Compound	Functional	Ge-Cl distance (reacting bond in the first reactant) [Å]	Ge-Cl Mayer bond order (reacting bond in the first reactant)	Hirshfeld charge on the Ge in the first reactant [e]	H-N distance (reacting bond in the second reactant) [Å]	H-N Mayer bond order (reacting bond in the second reactant)
homogeneous gas-phase protolytic reaction between GeCl3NH2 and NH3 producing GeCl2(NH2)2 and HCl	ωB97X-D3(BJ)	2.12	1.10	0.46	1.01	1.00